## gaseous YMe2, name: dimethylyttrium
r2SCAN-D4//ωB97X-D3(BJ) results
remark: not checked against measurements
vertical ionization energy: 5.80 eV
adiabatic ionization energy: 5.71 eV
vertical electron affinity: 0.68 eV
adiabatic electron affinity: 0.72 eV
anion vertical detachment energy: 0.72 eV

## Mo(110) surface under thermal ALD of Mo with MoBr4, O2 and H2 supplied in turn, doses: 10 Pa for 2 s then 100 Pa for 10 s then 100 Pa for 10 s, with 5 s purges
a mean-field microkinetic model on rev-vdW-DF2 (worse than guessing on published processes) results
remark: this model missed its lab check; saturation is unsure, as dense layers rebuild the surface; no growth of Mo, with solid MoO2 favoured; that may be false, as this functional puts deposition too far uphill
net Mo growth per cycle (100 °C): 0.00 atoms/nm²
net Mo growth per cycle (200 °C): 0.00 atoms/nm²